m-hafnium dioxide, F_O–Y_Hf center, charge -1, spin 1/2, on the O site with 3 Hf at a mean 2.08 Å, about C1 symmetry, nucleus: Hf with 7 O at 2.05 to 2.24 Å, 3.37 Å from the atom with the most spin; PBEsol on HSE06 geometries; Voronoi atomic spin population ρ 0.037 electrons
3C-silicon carbide (space group F-43m, No. 216), point defect Ru_Si, 3C polytype, charge +1, spin 1/2, about D2d symmetry, nucleus: Si with 4 C at 1.88 to 1.89 Å, 5.35 Å from the atom with the most spin, mean of 4 alike; DD-PBE0 on HSE06 geometries; Voronoi atomic spin population ρ 0.001 electrons
hafnium orthosilicate (space group I41/amd, No. 141), La_Hf–La_Hf center, charge -1, spin 1/2, about C2h symmetry, nucleus: Si with 4 O at 1.60 to 1.61 Å, 1.61 Å from the atom with the most spin, mean of 2 alike; PBEsol on HSE06 geometries; Voronoi atomic spin population ρ -0.004 electrons
silicon, point defect Cu_i, charge 0, spin 1/2, about Td symmetry, nucleus: Si with 4 Si at 2.36 Å, 4.69 Å from the atom with the most spin, mean of 4 alike; PBEsol on HSE06 geometries (remark: probably depends on the cell's size); Voronoi atomic spin population ρ 0.005 electrons